Calculated properties

When monoclinic CuInSr (C2/m, no. 12) is calculated with r2SCAN, the N(EF) is 0.50 per eV per atom. We ran r2SCAN on TaNi2B2 (Cmc21) and found that its N(EF) is 0.48 per eV per atom. When orthorhombic FeSi2Zr (Pnma, no. 62) is calculated with r2SCAN, the N(EF) is 0.21 per eV per atom. When orthorhombic Na11O8Zn2 (Pmm2, no. 25) is calculated with r2SCAN, the N(EF) is 0.34 per eV per atom.